{"formula": "PtCo4V2GeSi4", "sg": "I4mm", "case": "at 2.5 GPa", "xc": "SOGGA", "calculated band gap [eV]": 0.00}
{"formula": "O1-NiO2", "sg": "P-3m1", "case": "+3.38% shear strain between [11-20] and [1-100]", "xc": "PBEsol+DMFT", "largest screened d-shell local moment in the paramagnetic phase [μ_B]": 0.000, "largest instantaneous d-shell moment m_inst [μ_B]": 1.191}
{"formula": "TiIr2Ga", "sg": "Fm-3m", "xc": "DFT-r2SCAN", "mass per unit volume [g/cm^3]": 14.42, "mean NN distance [angstrom]": 2.658, "unit-cell parameter a [angstrom]": 6.137, "average distance from the Ir site to its 8 nearest neighbors [angstrom]": 2.658}
{"formula": "CuIn4MnSe8", "sg": "R3m", "xc": "SOGGA11", "DOS within ~0.4 eV of EF [states/eV per atom]": 0.196, "spin polarization near the Fermi level [%]": 72.20, "largest atomic spin magnetic moment [μ_B]": 3.902}
{"formula": "SnClI", "sg": "Pnma", "case": "-1% uniaxial strain along [010]", "xc": "r2SCAN+rVV10", "longest Sn–neighbour distance in the first coordination sphere [angstrom]": 3.072, "mean lateral strain ε_lat [%]": 0.510}
{"formula": "Co6SiGe3", "sg": "Cm", "case": "-3.6% uniaxial strain along [001]", "xc": "DFT-r2SCAN", "unit-cell parameter a [angstrom]": 11.66, "cell parameter along the b axis [angstrom]": 3.868, "cell parameter along the c axis [angstrom]": 6.390, "mass per unit volume [g/cm^3]": 8.284, "mean NN distance [angstrom]": 2.260, "shortest Si–neighbor distance in the first coordination shell [angstrom]": 2.208}
{"formula": "C17H10N5O8Se4", "sg": "P-1", "xc": "HSE06+D3(BJ)", "remark": "doubtful: it includes the strain energy of another functional's geometry", "enthalpy of formation [eV/atom]": -0.04}
{"formula": "CoAg2AuIn2", "sg": "P3m1", "xc": "MS-PBEl", "magnetization M [μB per atom]": 0.31}
{"formula": "BiCdAu6", "sg": "Pmm2", "xc": "DFT-HSE06", "mean atomic volume [Å³ per atom]": 19.3}
{"formula": "Zr2TiV2N5", "sg": "R3m", "xc": "DFT-PBEsol", "mean atomic volume [Å³ per atom]": 10.0}
{"formula": "ZnNi3S4", "sg": "P-43m", "xc": "MACE-MPA-0 (machine-learned potential)", "mean atomic volume [Å³ per atom]": 17.5}
{"formula": "B4PNSb2", "sg": "Pmm2", "xc": "DFT-r2SCAN", "mean atomic volume [Å³ per atom]": 13.2}
{"formula": "La4CuAg2In", "sg": "R-3m", "xc": "PET-MAD-S 1.6 (machine-learned potential)", "remark": "without LO-TO splitting", "highest-frequency Γ mode without LO–TO splitting [1/cm]": 123}
{"formula": "Al3Te2Se2", "sg": "C2/m", "xc": "DFT-PBEsol", "DOS within ~0.2 eV of EF [states/eV per atom]": 0.218}
{"formula": "SbAs3S4Te2", "sg": "Cm", "case": "on the lattice of SbGa3S4Te2", "xc": "DFT-r2SCAN", "hole eff. mass (directional harmonic avg.) [m0]": 0.799}
{"formula": "Pb5Sn2Se7", "sg": "Immm", "case": "Immm order with 43% unlike pairs", "xc": "BLYP", "remark": "doubtful: the gap is so narrow that the bands may be inverted", "hole eff. mass (directional harmonic avg.) [m0]": 0.097}
{"formula": "Mg2Sn3Se2Te3", "sg": "Immm", "case": "(001) in-plane biaxial strain of -1.5%", "xc": "PET-MAD-S 1.6 (machine-learned potential)", "mean atomic volume [Å³ per atom]": 27.5}
{"formula": "CuCo7Nb3Ti", "sg": "R3m", "xc": "DFT-r2SCAN", "DOS within ~0.4 eV of EF [states/eV per atom]": 1.293}
{"formula": "Zn2HgTe3", "sg": "Imm2", "xc": "Stillinger-Weber (force field)", "bulk modulus B0 [GPa]": 48}
{"formula": "CoNi6Sb", "sg": "P4/mmm", "case": "-0.5% biaxial strain in the (110) plane", "xc": "DFT-r2SCAN", "unit-cell parameter a [angstrom]": 3.604, "cell parameter along the c axis [angstrom]": 7.130, "mass per unit volume [g/cm^3]": 9.556, "mean NN distance [angstrom]": 2.478, "shortest Ni–neighbor distance in the first coordination shell [angstrom]": 2.458, "longest Ni–neighbour distance in the first coordination sphere [angstrom]": 2.613}
{"formula": "SnTiBa2O6", "sg": "Fm-3m", "case": "(001) in-plane biaxial strain of -2.25%", "xc": "B3LYP", "calculated minimum direct band gap [eV]": 5.172}
{"formula": "Ga2Zn6Ag3BO12", "sg": "I222", "case": "(010) in-plane biaxial strain of +1.5%", "xc": "DFT-HSE06", "calculated band gap [eV]": 1.69}
{"formula": "Co2HfP2", "sg": "I4/mmm", "xc": "WC", "magnetization M [μB per atom]": 0.18}
{"formula": "Ba2BO3Br", "sg": "P321", "xc": "WC", "calculated minimum direct band gap [eV]": 2.838}
{"formula": "cubic NbBaO3", "case": "(111) in-plane biaxial strain of +1%", "xc": "DFT-HSE06", "calculated band gap [eV]": 0.00}
{"formula": "Zn3Be2Mg2S7", "sg": "Cm", "xc": "DFT-r2SCAN", "mass per unit volume [g/cm^3]": 3.078, "mean NN distance [angstrom]": 2.228, "unit-cell parameter a [angstrom]": 26.80, "cell parameter along the b axis [angstrom]": 3.734, "cell parameter along the c axis [angstrom]": 5.362, "angle between the a and c axes of the conventional cell [°]": 101.5}
{"formula": "Pd3In", "sg": "Pm-3m", "case": "+1.6% uniaxial strain along [111]", "xc": "DFT-HSE06", "DOS within ~0.2 eV of EF [states/eV per atom]": 0.419, "average band velocity magnitude at EF [10⁵ m/s]": 6.466}
{"formula": "La5PSb4", "sg": "I4/mmm", "case": "+3.6% biaxial strain in the (001) plane, other dimensions held", "xc": "GAM", "remark": "doubtful: so small a gap may close between the k-points", "calculated band gap [eV]": 0.07}
{"formula": "AlSrGe", "sg": "P-6m2", "xc": "DFT-PBEsol", "lowest ω_opt(Γ) (< 0 if imaginary) [1/cm]": 51.72}
{"formula": "SiSSe", "sg": "P21/c", "case": "+1% strain applied along the [001] axis", "xc": "r2SCAN+D3(BJ)", "effective mass of electrons [m0]": 0.73}
{"formula": "LaBi2O4Cl", "sg": "P4/mmm", "case": "-0.5% biaxial strain in the (001) plane", "xc": "vdW-DF-C09", "effective mass of electrons [m0]": 0.27}
{"formula": "Ag3CrTe4", "sg": "P-43m", "xc": "PBEsol+DMFT", "largest screened d-shell local moment in the paramagnetic phase [μ_B]": 1.939, "largest instantaneous d-shell moment m_inst [μ_B]": 2.712, "quasiparticle mass renormalisation": 2.979}